Within ωB97M-V//ωB97X-D3(BJ), the gas-phase ion-pair process e⁻ + Hf(GeH3)Cl3 → HfCl3⁺ + GeH3⁻ + e⁻ (remark: not checked against measurements) is found to have a reaction threshold energy from thermochemistry at 0 K of 8.76 eV. Within CCSD(T)//ωB97X-D3(BJ), F⁻ formation from gaseous SiF2 by electron-induced ion-pair dissociation, leaving SiF⁺ (remark: not checked against measurements) is found to have a reaction threshold energy from thermochemistry at 0 K of 10.63 eV. Br-atom loss on electron ionization of gaseous PdOBr (products: PdO⁺ + Br + 2 e⁻) was studied in CCSD(T)//ωB97X-D3(BJ) (remark: not checked against measurements), where its reaction threshold energy from thermochemistry at 0 K equals 11.42 eV. Within PBE0-D3(BJ)//ωB97X-D3(BJ), the gas-phase dissociative ionization e⁻ + SbFBr2 → SbFBr⁺ + Br + 2 e⁻ (remark: not checked against measurements) is found to have a reaction threshold energy from thermochemistry at 0 K of 11.26 eV. Within ωB97M-V//ωB97X-D3(BJ), the gas-phase dissociative ionization e⁻ + Zn(OH)(dmap) → Zn(dmap) + OH⁺ + 2 e⁻ (dmap: 1-dimethylamino-2-propoxo) (remark: not checked against measurements) is found to have a reaction threshold energy from thermochemistry at 0 K of 17.31 eV. Within ωB97M-V//ωB97X-D3(BJ), the gas-phase dissociative electron attachment e⁻ + Se(SiMe3)Cl → SeCl + SiMe3⁻ (remark: not checked against measurements) is found to have a reaction threshold energy from thermochemistry at 0 K of 2.49 eV. the gas-phase dissociative electron attachment e⁻ + AlMe2(AsH3) → AlMe(AsH3)⁻ + CH3 was studied in ωB97M-V//ωB97X-D3(BJ) (remark: not checked against measurements), where its reaction threshold energy from thermochemistry at 0 K equals 2.00 eV. Within CCSD(T)//ωB97X-D3(BJ), the gas-phase ion-pair formation e⁻ + SbHBr2 → SbBr2⁺ + H⁻ + e⁻ (remark: not checked against measurements) is found to have a reaction threshold energy from thermochemistry at 0 K of 9.93 eV. Within PBE0-D3(BJ)//ωB97X-D3(BJ), the gas-phase electron-impact dissociative ionization HNiPr2 + e⁻ → NiPr2⁺ (rearranged) + H + 2e⁻ (parent molecule: diisopropylamine) is found to have a reaction threshold energy from thermochemistry at 0 K of 8.97 eV. Within r2SCAN-D4//ωB97X-D3(BJ), the gas-phase dissociative electron attachment e⁻ + BH(NMe2)2 → B(NMe2)2 + H⁻ (remark: not checked against measurements) is found to have a reaction threshold energy from thermochemistry at 0 K of 3.59 eV. the gas-phase ion-pair formation e⁻ + Cr(acac)2 → Cr(acac)⁺ + acac⁻ + e⁻ (acac: acetylacetonato) was studied in PBE0-D3(BJ)//ωB97X-D3(BJ) (remark: not checked against measurements), where its reaction threshold energy from thermochemistry at 0 K equals 8.18 eV. BBr⁻ formation by electron attachment to gas-phase BBrI with loss of a neutral iodine atom was studied in PBE0-D3(BJ)//ωB97X-D3(BJ) (remark: not checked against measurements), where its reaction threshold energy from thermochemistry at 0 K equals 1.95 eV. Within r2SCAN-D4//ωB97X-D3(BJ), the gas-phase dissociative electron attachment e⁻ + GaCl(PH3) → Ga(PH3)⁻ + Cl (remark: not checked against measurements) is found to have a reaction threshold energy from thermochemistry at 0 K of 4.07 eV. Within B2GP-PLYP-D3(BJ)//ωB97X-D3(BJ), the gas-phase ion-pair formation e⁻ + SiH(OEt)2 → SiH(OEt)⁻ + OEt⁺ (rearranged) + e⁻ (remark: not checked against measurements) is found to have a reaction threshold energy from thermochemistry at 0 K of 9.35 eV. Cl⁻ formation from gaseous BCl3(AsH3) by electron-induced ion-pair dissociation, leaving BCl2(AsH3)⁺ was studied in PBE0-D3(BJ)//ωB97X-D3(BJ) (remark: not checked against measurements), where its reaction threshold energy from thermochemistry at 0 K equals 7.07 eV. Within B2GP-PLYP-D3(BJ)//ωB97X-D3(BJ), the gas-phase dissociative ionization e⁻ + Ru(CO)3(PH3) → Ru(CO)2(PH3) + CO⁺ + 2 e⁻ (remark: not checked against measurements) is found to have a reaction threshold energy from thermochemistry at 0 K of 15.96 eV. Within ωB97M-V//ωB97X-D3(BJ), F⁻ formation from gaseous WF3(NH2) by electron-induced ion-pair dissociation, leaving WF2(NH2)⁺ (remark: not checked against measurements; a ground state's spin is unsure) is found to have a reaction threshold energy from thermochemistry at 0 K of 9.70 eV. Within ωB97M-V//ωB97X-D3(BJ), GeF(NH2)⁻ formation by electron attachment to gas-phase GeF2(NH2) with loss of a neutral fluorine atom (remark: not checked against measurements) is found to have a reaction threshold energy from thermochemistry at 0 K of 2.96 eV. the gas-phase dissociative electron attachment e⁻ + MeN=CH2 → CH2NCH2 + H⁻ (parent molecule: N-methylmethanimine) was studied in ωB97M-V//ωB97X-D3(BJ) (remark: not checked against measurements), where its reaction threshold energy from thermochemistry at 0 K equals 2.95 eV. O⁻ formation from gaseous P(O)H by electron-induced ion-pair dissociation, leaving PH⁺ was studied in PBE0-D3(BJ)//ωB97X-D3(BJ) (remark: not checked against measurements), where its reaction threshold energy from thermochemistry at 0 K equals 14.46 eV. Within PBE0-D3(BJ)//ωB97X-D3(BJ), the reaction COBr2(g) + e⁻ → COBr⁻(g, weakly bound fragment complex) + Br(g) (remark: not checked against measurements) is found to have a reaction threshold energy from thermochemistry at 0 K of -0.70 eV. the gas-phase dissociative ionization e⁻ + ZnCl2(SMe2) → ZnCl(SMe2)⁺ + Cl + 2 e⁻ was studied in ωB97M-V//ωB97X-D3(BJ) (remark: not checked against measurements), where its reaction threshold energy from thermochemistry at 0 K equals 10.56 eV. Within r2SCAN-D4//ωB97X-D3(BJ), the gas-phase dissociative electron attachment e⁻ + HNEtMe → NHEt⁻ + CH3 (parent molecule: ethylmethylamine) (remark: not checked against measurements) is found to have a reaction threshold energy from thermochemistry at 0 K of 2.65 eV. Within ωB97M-V//ωB97X-D3(BJ), the gas-phase dissociative electron attachment e⁻ + SbH2(OMe) → SbH(OMe) + H⁻ (remark: not checked against measurements) is found to have a reaction threshold energy from thermochemistry at 0 K of 1.96 eV.